Calculated properties

Compound	Space group	Functional	Result
AgIn2SbTe2	I-4m2	r2SCAN+rVV10	total magnetic moment per atom 0.0 μ_B/atom
Sc2OS2	C2/m	DFT-r2SCAN	density 3.06 g/cc; energy relative to competing phases 50 meV atom⁻¹; energy of cohesion 6.08 eV atom⁻¹
SiTeS	P-1	r2SCAN+rVV10	cell volume per atom 30 Å³ per atom
Sb8Se3S9	P-1	r2SCAN+rVV10	shear modulus 16 GPa; Young modulus 41 GPa
Ti2Ta3B6	Cmmm	DFT-r2SCAN	shear modulus 232 GPa; Young modulus 545 GPa
Cd2Ge2As3P	C2	DFT-r2SCAN	E_f -0.2 eV atom⁻¹
(310)-oriented Al2TeSe2 surface	I41md	DFT-r2SCAN	surface energy σ 0.5 J m⁻²
CsAlS2	I4/mcm	DFT-HSE06	calculated Eg 4.5 eV